Calculated properties

- Cs<sub>2</sub>S (space group Fm-3m, #225): hybrid DFT (HSE06) calculated band gap 2.87 eV
- Sn<sub>2</sub>CN<sub>4</sub> (space group Aea2, #41), +1.2% strain applied along the [001] axis: hybrid DFT (HSE06) calculated band gap 2.89 eV
- Cd<sub>4</sub>ZnSeTe<sub>4</sub> (space group I-4m2, #119), (001) plane strained biaxially by -1.5%: r2SCAN0 calculated band gap 2.36 eV
- rhombohedral BaBiO3 (space group R-3), +0.75% biaxial strain in the (11-20) plane: HSE03 (remark: doubtful: the cells may differ in a second way, such as a distortion that only some of them made, so their differences needn't come from the stated change) calculated band gap 0.54 eV
- Ba<sub>2</sub>CaSe<sub>3</sub> (space group P-3m1, #164), with the lattice vectors of Ba<sub>2</sub>CaTe<sub>3</sub>: DFT-LDA calculated band gap 1.90 eV
- B<sub>3</sub>PAsSb (space group P3m1, #156), under 8 GPa: GW (G₀W₀@PBEsol) calculated band gap 0.95 eV
- MoPd<sub>3</sub> (space group P6<sub>3</sub>/mmc, #194): HSEsol+SOC calculated band gap 0.00 eV
- Ti<sub>2</sub>AgAl<sub>3</sub> (space group R-3m, #166): DFT (r2SCAN) calculated band gap 0.00 eV
- Rb3ScBr6 (space group R-3): hybrid DFT (HSE06) calculated band gap 4.91 eV
- VCu (space group Pm-3m, #221), with the lattice vectors of VRu: hybrid DFT (HSE06) calculated band gap 0.00 eV
- Nb<sub>2</sub>Pd (space group I4/mcm, #140): optPBE-vdW calculated band gap 0.00 eV
- Sr<sub>2</sub>OI<sub>2</sub> (space group Ibam, #72), (100) plane strained biaxially by -1%: hybrid DFT (HSE06) calculated band gap 4.46 eV
- rutile TiO<sub>2</sub> (space group P4<sub>2</sub>/mnm, #136): N12-SX calculated band gap 3.44 eV; vs experimental value: band gap = 3.0 eV (rutile)
- tetragonal KN<sub>3</sub> (space group I4/mcm, #140): DFT (PBEsol) calculated band gap 4.17 eV
- Mo<sub>3</sub>Ag (space group Cmmm, #65): SCAN calculated band gap 0.00 eV
- CdPb2S3 (space group Immm): hybrid DFT (HSE06) calculated band gap 1.18 eV
- MoAs<sub>2</sub> (space group Fd-3m, #227): PBEsol+DMFT calculated band gap 0.00 eV; vs experimental value: MoAs2 (C2/m): band gap = 0 eV (a metal, no gap)
- double perovskite Sr<sub>2</sub>AlTaO<sub>6</sub> (space group Fm-3m, #225): MS2 calculated band gap 3.83 eV
- LaZrAu<sub>2</sub>Ge<sub>2</sub> (space group P-3m1, #164): hybrid DFT (HSE06) calculated band gap 0.00 eV
- InAlSb<sub>2</sub> (space group Pmm2, #25): hybrid DFT (HSE06) calculated band gap 1.12 eV
- CaVO<sub>2</sub> (space group R-3m, #166): DFT (r2SCAN) (remark: not the ground state) calculated band gap 0.34 eV
- VFeSb (space group F-43m, #216), under 2.5 GPa: PBEsol+SOC calculated band gap 0.31 eV
- CuPt (space group Pmma, #51): DFT (PBEsol) calculated band gap 0.00 eV
- triclinic Ag2CuSbO4 (space group P1), lattice fixed to that of Ag2CuAsO4: hybrid DFT (HSE06) (remark: doubtful) calculated band gap 0.45 eV
- RbNiSbF<sub>6</sub> (space group P3, #143): optPBE-vdW calculated band gap 1.69 eV
- InAl<sub>3</sub>As<sub>2</sub>SbP (space group Pm, #6): HISS calculated band gap 1.62 eV
- IrPd<sub>2</sub>NiGe<sub>2</sub> (space group P-4m2, #115): DFT (PBEsol) calculated band gap 0.00 eV
- BeSe (space group P4<sub>2</sub>/mnm, #136): B1WC calculated band gap 3.72 eV; vs experimental value: BeSe (F-43m): band gap = 4.2 eV
- Nb<sub>5</sub>Zn (space group Cmmm, #65): hybrid DFT (HSE06) calculated band gap 0.00 eV
- MnAu5 (space group Cmmm), on the lattice of MnPd5: vdW-DF-C09 calculated band gap 0.00 eV
- MgCdZnO<sub>3</sub> (space group P3m1, #156): DD-r2SCANH calculated band gap 2.30 eV
- MgTiF<sub>6</sub> (space group R-3, #148): hybrid DFT (HSE06) (remark: doubtful) calculated band gap 6.94 eV